Computed values

C8H6Se2 (P21/c, monoclinic) | PET-OMat-S+D3(BJ) (machine-learned potential) (remark: without LO-TO splitting) | highest Γ-point phonon frequency 3170 1/cm